Cu2CdSiSe4 in I-42m / hybrid DFT (HSE06) / calculated minimum direct band gap: 1.52 eV / calculated E_gap with SO coupling: 1.44 eV
K3Bi2V3O12 in C2/c, no. 15 / DFT (r2SCAN) / net magnetic moment μ: 0.0 Bohr magnetons per atom
In3TiSe3S2 in P-3 / hybrid DFT (HSE06) / calculated band gap E_g: 0.5 eV
gadolinium aluminate perovskite / DFT (r2SCAN) / K_0: 203 GPa; vs experiment: bulk modulus = 203 GPa (perovskite, isotropic aggregate)
AlHf2TaO8 in P2, no. 3, nickel interstitial (Ni(i)) / the study of a defect (r²SCAN, against HSE06's band edges) / mid-gap defect formation energy in the most favourable chemical-potential limit: 1.16 eV / E_f(Ni_i) at E_F = E_VBM + E_g/2 with μ_Ni at its elemental value: 1.16 eV
BiAlO3 in Pmc21, no. 26 / DFT (r2SCAN) / mass density: 8.06 g/cm³ / energy above the convex hull of competing phases: 59 meV/atom / cohesive energy: 5.14 eV per atom; vs experiment: BiAlO3 (perovskite, R3c): density = 8.201 g/cm³ (from unit-cell volume)
Rb2SbH in I4mm, no. 107 / the study of doping limits (r²SCAN+rVV10, against HSE06's band edges) / Fermi-level limit for hole doping, measured upward from the top of the valence band: 0.77 eV / n-type doping limit below the conduction band minimum: 0.08 eV / min(n-type doping limit below CBM, p-type doping limit above VBM): 0.08 eV
CaNiGe(20-1) in P21/c, no. 14, without spin polarization / DFT (r2SCAN) / γ_surf: 0.9 J m⁻²